r2SCAN gives Ta8Ir in I4/mmm a shear modulus of 67.1 GPa, a modulus of elasticity of 183 GPa, a Poisson ratio of 0.36, a mass per unit volume of 17.3 g/cc, a bulk modulus (K) of 222 GPa and a universal elastic anisotropy index of 0.09.
r2SCAN predicts that Sc2RuInC in P4/mmm has a width of the hyperbolic region of 0.00 eV and a mean interband ε″ (800–2500 nm) of 17.
r2SCAN+rVV10 gives RbAuP in Cmce a mean atomic volume of 28 Å^3/atom.
r2SCAN predicts that Fe6CoGe in P4/mmm has a L* value of 79, a CIELAB red-green coordinate a* of 0.00, a CIELAB b* (+ yellow, − blue) of 3 and a CIE 1976 a,b chroma of 3.
r2SCAN predicts that Hf2VB2 in P4/mbm has a V-site μ_spin magnitude (incl. SOC) of 1.88 μB.
r2SCAN+U gives NaNiF4 in P21/c a Ni 3d orbital occupancy per atom of 7.8, an occupied Ni 3d band centre relative to the VBM of -3.04 eV, a F 2p orbital occupancy per atom of 5.6 and an occupied F 2p band centre relative to the VBM of -2.40 eV.
r2SCAN gives Sm2Fe17N3 in R-3m a plasma frequency ω_p of 1.93 eV, a root-mean-square Fermi velocity of 2.13 ×10⁵ m/s, a bulk resistivity × electron mean free path of 32.3 ×10⁻¹⁶ Ω m², a minimum plasma frequency of 1.80 eV, a maximum plasma frequency of 2.16 eV and a resistivity scaling figure of merit ρλ for the best axis of 27.9 ×10⁻¹⁶ Ω m².
r2SCAN gives Sr2MgRuO6 in R-3 a Ru 4d orbital occupancy per atom of 5.4, a ruthenium 4d band centre (filled states only, Fermi level at zero) of -5.06 eV, an O 2p orbital occupancy per atom of 5.1 and an oxygen 2p band centre (filled states only, Fermi level at zero) of -2.75 eV.
r2SCAN+rVV10 gives SiSeS in Cmmm an effective mass of holes in the c direction of 0.45 mₑ.
r2SCAN gives LuSnSbO6 in P312 a theoretical smallest direct gap of 3.67 eV and a theoretical band gap with SOC of 3.57 eV.
r2SCAN+U+rVV10 predicts that CuUI6 in C2 has a Cu–I nearest-neighbor distance of 2.62 angstrom and a U–I nearest-neighbor distance of 2.89 angstrom.
r2SCAN+rVV10 predicts that K3Sm2AcTe6 in C2/m has an effective mass of holes in the a direction of 0.48 mₑ, a hole effective mass along the b axis of 0.49 mₑ and an effective hole mass along the ab-plane normal of 2.2 mₑ.
r2SCAN+rVV10 gives Cs3Sc2PaSe6 in C2/m a formation energy from the elements of -1.8 eV atom⁻¹.
r2SCAN gives NbCoP in Pnma a K_0 of 247 GPa.
r2SCAN gives TbOsB2 in Pnma a L* value of 75, a CIELAB red-green coordinate a* of -3, a CIELAB b* (+ yellow, − blue) of 4 and a CIE 1976 a,b chroma of 5.
r2SCAN gives HfAu4 in Pnma a DOS at E_F with SOC of 0.29 per eV per atom.